DFT results

Formula	Space group	Functional	Volumetric mass density [g/cm^3]	Formation energy ΔEcp relative to the most competing phases [meV/atom]	Cohesion energy [eV/atom]	DOS at the Fermi level [per eV per atom]
Co23B6	Fm-3m	r2SCAN	8.45	34	5.11	0.78